DFT results

r²SCAN + Boltzmann transport with a constant mean free path gives RhIn3 (P42/mnm) (r2SCAN structure) (remark: this method missed its lab check; a component's sign depends on the scattering that is assumed; the bands' parts of the mean Hall coefficient nearly cancel, so unequal scattering could change even its sign) a low-field Hall coefficient R0 for H ∥ a at T = 295 K of 4.68 ×10⁻¹⁰ m³/C, an ordinary Hall coefficient R0 in the low-field limit (T = 295 K, H ∥ c, negative for electrons) of -19.5 ×10⁻¹⁰ m³/C and a low-field ordinary Hall constant at 295 K, averaged over field directions (positive if hole-like) of -3.37 ×10⁻¹⁰ m³/C.
PBEsol + Boltzmann transport with a constant relaxation time gives PtCaSb (Pnma) (relaxed using the r2SCAN functional, b the shortest axis and c the longest) (remark: the same calculation in r2SCAN missed its lab check on Hall coefficients for a constant mean free path; a component's sign depends on the scattering that is assumed; so anisotropic that a polycrystal's value can lie far from the mean) a low-field Hall coefficient R0 for H ∥ a at T = 295 K of 7.52 ×10⁻¹⁰ m³/C, a low-field ordinary Hall constant at 295 K for a field applied along the b direction (positive if hole-like) of 0.041 ×10⁻¹⁰ m³/C, an ordinary Hall coefficient R0 in the low-field limit (T = 295 K, H ∥ c, negative for electrons) of 3.39 ×10⁻¹⁰ m³/C and a low-field ordinary Hall constant at 295 K, averaged over field directions (positive if hole-like) of 3.65 ×10⁻¹⁰ m³/C.
r²SCAN+SOC + Boltzmann transport with a constant mean free path gives InNi₂Y₂ (P4/mbm) (structure optimized with r2SCAN) (remark: the same calculation in r2SCAN missed its lab check; a component's sign depends on the scattering that is assumed) a low-field Hall coefficient R0 for H ∥ a at T = 295 K of 0.619 ×10⁻¹⁰ m³/C, an ordinary Hall coefficient R0 in the low-field limit (T = 295 K, H ∥ c, negative for electrons) of -2.61 ×10⁻¹⁰ m³/C and a low-field ordinary Hall constant at 295 K, averaged over field directions (positive if hole-like) of -0.456 ×10⁻¹⁰ m³/C.
r²SCAN + Boltzmann transport with a constant mean free path gives Nb5Ga3 (I4/mcm) (r2SCAN structure) (remark: this method missed its lab check; a component's sign depends on the scattering that is assumed; may not be converged; the bands' parts of the mean Hall coefficient nearly cancel, so unequal scattering could change even its sign; so anisotropic that a polycrystal's value can lie far from the mean) a low-field Hall coefficient R0 for H ∥ a at T = 295 K of 1.16 ×10⁻¹⁰ m³/C, an ordinary Hall coefficient R0 in the low-field limit (T = 295 K, H ∥ c, negative for electrons) of -0.723 ×10⁻¹⁰ m³/C and a low-field ordinary Hall constant at 295 K, averaged over field directions (positive if hole-like) of 0.529 ×10⁻¹⁰ m³/C.
r²SCAN + Boltzmann transport with a constant relaxation time predicts that RuTiP (P6̄2m) (structure optimized with r2SCAN) (remark: this method missed its lab check on Hall coefficients for a constant mean free path; a component's sign depends on the scattering that is assumed; so anisotropic that a polycrystal's value can lie far from the mean) has a low-field Hall coefficient R0 for H ∥ a at T = 295 K of -0.807 ×10⁻¹⁰ m³/C, an ordinary Hall coefficient R0 in the low-field limit (T = 295 K, H ∥ c, negative for electrons) of 12.6 ×10⁻¹⁰ m³/C and a low-field ordinary Hall constant at 295 K, averaged over field directions (positive if hole-like) of 3.66 ×10⁻¹⁰ m³/C.
r²SCAN + Boltzmann transport with a constant relaxation time gives OsSc₃C₄ (Immm) (r2SCAN-optimized geometry with lattice parameters a < b < c) (remark: this method missed its lab check on Hall coefficients for a constant mean free path; the mean Hall coefficient's sign depends on the scattering that is assumed; so anisotropic that a polycrystal's value can lie far from the mean) a low-field Hall coefficient R0 for H ∥ a at T = 295 K of -1.41 ×10⁻¹⁰ m³/C, a low-field ordinary Hall constant at 295 K for a field applied along the b direction (positive if hole-like) of 3.19 ×10⁻¹⁰ m³/C, an ordinary Hall coefficient R0 in the low-field limit (T = 295 K, H ∥ c, negative for electrons) of -0.243 ×10⁻¹⁰ m³/C and a low-field ordinary Hall constant at 295 K, averaged over field directions (positive if hole-like) of 0.511 ×10⁻¹⁰ m³/C.
PBEsol + Boltzmann transport with a constant relaxation time predicts that NiTaP₂ (Pnma) (relaxed using the r2SCAN functional, b the shortest axis and c the longest) (remark: the same calculation in r2SCAN missed its lab check on Hall coefficients for a constant mean free path) has a low-field Hall coefficient R0 for H ∥ a at T = 295 K of 10.6 ×10⁻¹⁰ m³/C, a low-field ordinary Hall constant at 295 K for a field applied along the b direction (positive if hole-like) of 2.94 ×10⁻¹⁰ m³/C, an ordinary Hall coefficient R0 in the low-field limit (T = 295 K, H ∥ c, negative for electrons) of 1.41 ×10⁻¹⁰ m³/C and a low-field ordinary Hall constant at 295 K, averaged over field directions (positive if hole-like) of 4.99 ×10⁻¹⁰ m³/C.
r²SCAN + Boltzmann transport with a constant relaxation time predicts that Os₂B₃ (P6₃/mmc) (structure optimized with r2SCAN) (remark: this method missed its lab check on Hall coefficients for a constant mean free path) has a low-field Hall coefficient R0 for H ∥ a at T = 295 K of 4.28 ×10⁻¹⁰ m³/C, an ordinary Hall coefficient R0 in the low-field limit (T = 295 K, H ∥ c, negative for electrons) of -0.790 ×10⁻¹⁰ m³/C and a low-field ordinary Hall constant at 295 K, averaged over field directions (positive if hole-like) of 2.59 ×10⁻¹⁰ m³/C.
r²SCAN+SOC + Boltzmann transport with a constant mean free path predicts that PdAsS (P2₁3) (structure optimized with r2SCAN) (remark: the same calculation in r2SCAN missed its lab check; the mean Hall coefficient's sign depends on the scattering that is assumed) has an ordinary Hall effect (OHE) coefficient at 295 K (weak field, negative for electrons) of 5.16 ×10⁻¹⁰ m³/C.
r²SCAN+SOC + Boltzmann transport with a constant relaxation time predicts that YPd2O4 (I41/a) (r2SCAN structure) (remark: the same calculation in r2SCAN missed its lab check on Hall coefficients for a constant mean free path; the mean Hall coefficient's sign depends on the scattering that is assumed; so anisotropic that a polycrystal's value can lie far from the mean; numerically unsure, as it hardly conducts in one direction) has a low-field Hall coefficient R0 for H ∥ a at T = 295 K of -5.40 ×10⁻¹⁰ m³/C, an ordinary Hall coefficient R0 in the low-field limit (T = 295 K, H ∥ c, negative for electrons) of 0.777 ×10⁻¹⁰ m³/C and a low-field ordinary Hall constant at 295 K, averaged over field directions (positive if hole-like) of -3.34 ×10⁻¹⁰ m³/C.
PBEsol + Boltzmann transport with a constant mean free path predicts that Pb₂Ag₅O₆ (P3̄1m) (structure optimized with r2SCAN) (remark: the same calculation in r2SCAN missed its lab check) has a low-field Hall coefficient R0 for H ∥ a at T = 295 K of -7.04 ×10⁻¹⁰ m³/C, an ordinary Hall coefficient R0 in the low-field limit (T = 295 K, H ∥ c, negative for electrons) of -12.8 ×10⁻¹⁰ m³/C and a low-field ordinary Hall constant at 295 K, averaged over field directions (positive if hole-like) of -8.94 ×10⁻¹⁰ m³/C.
PBEsol + Boltzmann transport with a constant relaxation time predicts that lanthanum aluminum germanide (I4₁md) (structure optimized with r2SCAN) (remark: the same calculation in r2SCAN missed its lab check on Hall coefficients for a constant mean free path) has a low-field Hall coefficient R0 for H ∥ a at T = 295 K of 6.36 ×10⁻¹⁰ m³/C, an ordinary Hall coefficient R0 in the low-field limit (T = 295 K, H ∥ c, negative for electrons) of 40.6 ×10⁻¹⁰ m³/C and a low-field ordinary Hall constant at 295 K, averaged over field directions (positive if hole-like) of 17.8 ×10⁻¹⁰ m³/C.
LAK + Boltzmann transport with a constant relaxation time gives AgZr₅Sb₃ (P6₃/mcm) (structure optimized with r2SCAN) (remark: the same calculation in r2SCAN missed its lab check on Hall coefficients for a constant mean free path; so anisotropic that a polycrystal's value can lie far from the mean) a low-field Hall coefficient R0 for H ∥ a at T = 295 K of -1.04 ×10⁻¹⁰ m³/C, an ordinary Hall coefficient R0 in the low-field limit (T = 295 K, H ∥ c, negative for electrons) of -29.1 ×10⁻¹⁰ m³/C and a low-field ordinary Hall constant at 295 K, averaged over field directions (positive if hole-like) of -10.4 ×10⁻¹⁰ m³/C.
r²SCAN + Boltzmann transport with a constant relaxation time gives Y₅Ge₃ (P6₃/mcm) (structure optimized with r2SCAN) (remark: this method missed its lab check on Hall coefficients for a constant mean free path) a low-field Hall coefficient R0 for H ∥ a at T = 295 K of -22.5 ×10⁻¹⁰ m³/C, an ordinary Hall coefficient R0 in the low-field limit (T = 295 K, H ∥ c, negative for electrons) of -20.5 ×10⁻¹⁰ m³/C and a low-field ordinary Hall constant at 295 K, averaged over field directions (positive if hole-like) of -21.8 ×10⁻¹⁰ m³/C.
PBEsol + Boltzmann transport with a constant mean free path predicts that Ag₂BaGe₂ (I4/mmm) (structure optimized with r2SCAN) (remark: the same calculation in r2SCAN missed its lab check) has a low-field Hall coefficient R0 for H ∥ a at T = 295 K of 0.545 ×10⁻¹⁰ m³/C, an ordinary Hall coefficient R0 in the low-field limit (T = 295 K, H ∥ c, negative for electrons) of -0.208 ×10⁻¹⁰ m³/C and a low-field ordinary Hall constant at 295 K, averaged over field directions (positive if hole-like) of 0.294 ×10⁻¹⁰ m³/C.
HSE06 + Boltzmann transport with a constant relaxation time predicts that WC-type niobium(III) nitride (structure optimized with r2SCAN) (remark: the same calculation in r2SCAN missed its lab check on Hall coefficients for a constant mean free path; its Fermi surface is small, so slight doping could change this greatly) has a low-field Hall coefficient R0 for H ∥ a at T = 295 K of 407 ×10⁻¹⁰ m³/C, an ordinary Hall coefficient R0 in the low-field limit (T = 295 K, H ∥ c, negative for electrons) of 321 ×10⁻¹⁰ m³/C and a low-field ordinary Hall constant at 295 K, averaged over field directions (positive if hole-like) of 378 ×10⁻¹⁰ m³/C.
LAK + Boltzmann transport with a constant relaxation time predicts that Cu₄KSe₃ (P4/mmm) (structure optimized with r2SCAN) (remark: the same calculation in r2SCAN missed its lab check on Hall coefficients for a constant mean free path; so anisotropic that a polycrystal's value can lie far from the mean) has a low-field Hall coefficient R0 for H ∥ a at T = 295 K of 10.9 ×10⁻¹⁰ m³/C, an ordinary Hall coefficient R0 in the low-field limit (T = 295 K, H ∥ c, negative for electrons) of 3.01 ×10⁻¹⁰ m³/C and a low-field ordinary Hall constant at 295 K, averaged over field directions (positive if hole-like) of 8.30 ×10⁻¹⁰ m³/C.
LAK + Boltzmann transport with a constant mean free path predicts that CoHfP (Pnma) (relaxed using the r2SCAN functional, b the shortest axis and c the longest) (remark: the same calculation in r2SCAN missed its lab check; its Fermi surface is small, so slight doping could change this greatly) has a low-field Hall coefficient R0 for H ∥ a at T = 295 K of -201 ×10⁻¹⁰ m³/C, a low-field ordinary Hall constant at 295 K for a field applied along the b direction (positive if hole-like) of 34.9 ×10⁻¹⁰ m³/C, an ordinary Hall coefficient R0 in the low-field limit (T = 295 K, H ∥ c, negative for electrons) of 126 ×10⁻¹⁰ m³/C and a low-field ordinary Hall constant at 295 K, averaged over field directions (positive if hole-like) of -13.2 ×10⁻¹⁰ m³/C.
r²SCAN + Boltzmann transport with a constant mean free path gives hexagonal close-packed osmium (structure optimized with r2SCAN) (remark: this method missed its lab check; the mean Hall coefficient's sign depends on the scattering that is assumed; the bands' parts of the mean Hall coefficient nearly cancel, so unequal scattering could change even its sign) a low-field Hall coefficient R0 for H ∥ a at T = 295 K of 0.150 ×10⁻¹⁰ m³/C, an ordinary Hall coefficient R0 in the low-field limit (T = 295 K, H ∥ c, negative for electrons) of -0.397 ×10⁻¹⁰ m³/C and a low-field ordinary Hall constant at 295 K, averaged over field directions (positive if hole-like) of -0.032 ×10⁻¹⁰ m³/C.
r²SCAN + Boltzmann transport with a constant relaxation time predicts that LuPdGa (Pnma) (r2SCAN structure, axes b < a < c) (remark: this method missed its lab check on Hall coefficients for a constant mean free path; a component's sign depends on the scattering that is assumed; may not be converged; so anisotropic that a polycrystal's value can lie far from the mean) has a low-field Hall coefficient R0 for H ∥ a at T = 295 K of 2.35 ×10⁻¹⁰ m³/C, a low-field ordinary Hall constant at 295 K for a field applied along the b direction (positive if hole-like) of 0.157 ×10⁻¹⁰ m³/C, an ordinary Hall coefficient R0 in the low-field limit (T = 295 K, H ∥ c, negative for electrons) of -0.126 ×10⁻¹⁰ m³/C and a low-field ordinary Hall constant at 295 K, averaged over field directions (positive if hole-like) of 0.795 ×10⁻¹⁰ m³/C.
PBEsol + Boltzmann transport with a constant relaxation time predicts that α-HgNa (DFT-r2SCAN optimised structure, c0 < a0 < b0) (remark: the same calculation in r2SCAN missed its lab check on Hall coefficients for a constant mean free path; so anisotropic that a polycrystal's value can lie far from the mean) has a low-field Hall coefficient R0 for H ∥ a at T = 295 K of -2.29 ×10⁻¹⁰ m³/C, a low-field ordinary Hall constant at 295 K for a field applied along the b direction (positive if hole-like) of -2.58 ×10⁻¹⁰ m³/C, an ordinary Hall coefficient R0 in the low-field limit (T = 295 K, H ∥ c, negative for electrons) of -2.13 ×10⁻¹⁰ m³/C and a low-field ordinary Hall constant at 295 K, averaged over field directions (positive if hole-like) of -2.33 ×10⁻¹⁰ m³/C.
r²SCAN + Boltzmann transport with a constant relaxation time predicts that La₅B₂N₆ (C2/m) (r2SCAN-relaxed structure, b < c < a) (remark: this method missed its lab check on Hall coefficients for a constant mean free path; so anisotropic that a polycrystal's value can lie far from the mean) has a low-field ordinary Hall constant at 295 K, averaged over field directions (positive if hole-like) of -23.2 ×10⁻¹⁰ m³/C.
r²SCAN + Boltzmann transport with a constant relaxation time gives MgLu₂Ge₂ (P4/mbm) (structure optimized with r2SCAN) (remark: this method missed its lab check on Hall coefficients for a constant mean free path) a low-field Hall coefficient R0 for H ∥ a at T = 295 K of -1.60 ×10⁻¹⁰ m³/C, an ordinary Hall coefficient R0 in the low-field limit (T = 295 K, H ∥ c, negative for electrons) of 14.6 ×10⁻¹⁰ m³/C and a low-field ordinary Hall constant at 295 K, averaged over field directions (positive if hole-like) of 3.79 ×10⁻¹⁰ m³/C.
HSE06 + Boltzmann transport with a constant mean free path gives PbCdLi₂ (F4̄3m) (structure optimized with r2SCAN) (remark: the same calculation in r2SCAN missed its lab check; the lattice has imaginary phonons at 295 K in one or more functionals) an ordinary Hall effect (OHE) coefficient at 295 K (weak field, negative for electrons) of -12.2 ×10⁻¹⁰ m³/C.
r²SCAN + Boltzmann transport with a constant mean free path gives L12 Ir₃Ta (Pm3̄m) (structure optimized with r2SCAN) (remark: this method missed its lab check; the bands' parts of the mean Hall coefficient nearly cancel, so unequal scattering could change even its sign) an ordinary Hall effect (OHE) coefficient at 295 K (weak field, negative for electrons) of 0.339 ×10⁻¹⁰ m³/C.
LAK + Boltzmann transport with a constant relaxation time predicts that Ag2BiO3 (Pnna) (r2SCAN structure, axes a < b < c) (remark: the same calculation in r2SCAN missed its lab check on Hall coefficients for a constant mean free path; its Fermi surface is small, so slight doping could change this greatly; so anisotropic that a polycrystal's value can lie far from the mean) has a low-field Hall coefficient R0 for H ∥ a at T = 295 K of -437 ×10⁻¹⁰ m³/C, a low-field ordinary Hall constant at 295 K for a field applied along the b direction (positive if hole-like) of -266 ×10⁻¹⁰ m³/C, an ordinary Hall coefficient R0 in the low-field limit (T = 295 K, H ∥ c, negative for electrons) of 175 ×10⁻¹⁰ m³/C and a low-field ordinary Hall constant at 295 K, averaged over field directions (positive if hole-like) of -176 ×10⁻¹⁰ m³/C.
HSE06 + Boltzmann transport with a constant mean free path gives LaRu2As2 (I4/mmm) (r2SCAN structure) (remark: the same calculation in r2SCAN missed its lab check; so anisotropic that a polycrystal's value can lie far from the mean) a low-field Hall coefficient R0 for H ∥ a at T = 295 K of 2.03 ×10⁻¹⁰ m³/C, an ordinary Hall coefficient R0 in the low-field limit (T = 295 K, H ∥ c, negative for electrons) of -4.63 ×10⁻¹⁰ m³/C and a low-field ordinary Hall constant at 295 K, averaged over field directions (positive if hole-like) of -0.190 ×10⁻¹⁰ m³/C.
r²SCAN+SOC + Boltzmann transport with a constant mean free path predicts that GaZr (I4₁/amd) (structure optimized with r2SCAN) (remark: the same calculation in r2SCAN missed its lab check; the mean Hall coefficient's sign depends on the scattering that is assumed; so anisotropic that a polycrystal's value can lie far from the mean) has a low-field Hall coefficient R0 for H ∥ a at T = 295 K of -0.180 ×10⁻¹⁰ m³/C, an ordinary Hall coefficient R0 in the low-field limit (T = 295 K, H ∥ c, negative for electrons) of 0.187 ×10⁻¹⁰ m³/C and a low-field ordinary Hall constant at 295 K, averaged over field directions (positive if hole-like) of -0.057 ×10⁻¹⁰ m³/C.
r²SCAN + Boltzmann transport with a constant relaxation time predicts that SrNi2Ge (P63/mmc) (r2SCAN structure) (remark: this method missed its lab check on Hall coefficients for a constant mean free path; so anisotropic that a polycrystal's value can lie far from the mean) has a low-field Hall coefficient R0 for H ∥ a at T = 295 K of -0.609 ×10⁻¹⁰ m³/C, an ordinary Hall coefficient R0 in the low-field limit (T = 295 K, H ∥ c, negative for electrons) of 0.947 ×10⁻¹⁰ m³/C and a low-field ordinary Hall constant at 295 K, averaged over field directions (positive if hole-like) of -0.090 ×10⁻¹⁰ m³/C.
PBEsol + Boltzmann transport with a constant relaxation time predicts that Sn₃NiBa (I4mm) (structure optimized with r2SCAN) (remark: the same calculation in r2SCAN missed its lab check on Hall coefficients for a constant mean free path) has a low-field Hall coefficient R0 for H ∥ a at T = 295 K of 3.43 ×10⁻¹⁰ m³/C, an ordinary Hall coefficient R0 in the low-field limit (T = 295 K, H ∥ c, negative for electrons) of 4.70 ×10⁻¹⁰ m³/C and a low-field ordinary Hall constant at 295 K, averaged over field directions (positive if hole-like) of 3.85 ×10⁻¹⁰ m³/C.
LAK + Boltzmann transport with a constant mean free path gives ReGe₂ (C2/m) (r2SCAN-relaxed structure, b < c < a) (remark: the same calculation in r2SCAN missed its lab check; a component's sign depends on the scattering that is assumed; so anisotropic that a polycrystal's value can lie far from the mean) a low-field ordinary Hall constant at 295 K, averaged over field directions (positive if hole-like) of 1.34 ×10⁻¹⁰ m³/C.
r²SCAN + Boltzmann transport with a constant relaxation time predicts that Nb₇BaO₉ (P4/mmm) (structure optimized with r2SCAN) (remark: this method missed its lab check on Hall coefficients for a constant mean free path; so anisotropic that a polycrystal's value can lie far from the mean) has a low-field Hall coefficient R0 for H ∥ a at T = 295 K of 1.15 ×10⁻¹⁰ m³/C, an ordinary Hall coefficient R0 in the low-field limit (T = 295 K, H ∥ c, negative for electrons) of -2.45 ×10⁻¹⁰ m³/C and a low-field ordinary Hall constant at 295 K, averaged over field directions (positive if hole-like) of -0.047 ×10⁻¹⁰ m³/C.